DFT results

reaction CH3OH* → CH3O* + H* on Ru(0001) precovered with 1.3 DMBD per nm², 1.59 nm² cell, dmbd: 2,3-dimethylbutadiene; optB88-vdW//rev-vdW-DF2 (remark: the same calculation in rev-vdW-DF2 missed its lab check on clean surfaces' barriers; any barrier to entering the layer is left out); ETS relative to the gas-phase reactant -0.07 eV
reaction H2O2* → 2 OH* on Ir(111) precovered with 2.5 Me-amd per nm², 1.61 nm² cell, Me-amd: N,N'-dimethylacetamidinate; rev-vdW-DF2 (remark: this method missed its lab check on clean surfaces' barriers; any barrier to entering the layer is left out); ETS relative to the gas-phase reactant -0.73 eV
the reaction O2* → 2 O* on Rh(211) precovered with 5.6 Cl per nm², 1.07 nm² cell; RPBE//rev-vdW-DF2 (remark: any barrier to entering the layer is left out; the saddle is mainly another motion than the bond's breaking); ETS relative to the gas-phase reactant 0.16 eV
the reaction H2O* → OH* + H* on Mo(110) precovered with 2.3 acac per nm², 1.75 nm² cell, acac: acetylacetonate; optB88-vdW//rev-vdW-DF2 (remark: the same calculation in rev-vdW-DF2 missed its lab check on clean surfaces' barriers; the layer has a lower arrangement that the search missed; the barrier may be too high, as the path starts above the reactants' lowest state; any barrier to entering the layer is left out); ETS relative to the gas-phase reactant 0.02 eV